Computed values

crystal & space group & system & functional & result \\
\hline
Y3Mg3RhIr2 & P-62m & - & DFT-r2SCAN & shear elastic modulus 38.6 GPa; modulus of elasticity in tension 102 GPa; Poisson's coefficient ν 0.32; mass density 7.46 g/cc; hydrostatic bulk modulus 95.7 GPa; elastic anisotropy (universal index) 0.39 \\
Sc2Zn6Sn3 & P-62m, no. 189 & 119Sn Mössbauer parameters & DFT-r2SCAN & Sn IS vs. CaSnO3 or SnO2 1.81 mm/s; quadrupole splitting ΔEQ of Sn -0.57 mm/s; electric field gradient (EFG) Vzz at tin nuclei 6.74 ×10²¹ V/m²; quadrupole asymmetry parameter for tin 0.35 \\